Simulation summary

r2SCAN+rVV10 gives charge-compensated Gd-doped HfO₂, space group Pbcn (No. 60), 6.25% cation-site doping, 1.56% of O sites vacant (-3% biaxial strain relative to the polar phase's (001) plane, lowest-energy orientation for this phase, one Hf₃₀Gd₂O₆₃ SQS cell) an average QTAIM atomic charge of Gd of 2.21 e, an average QTAIM atomic charge of Hf of 2.72 e and an average QTAIM atomic charge of O of -1.37 e.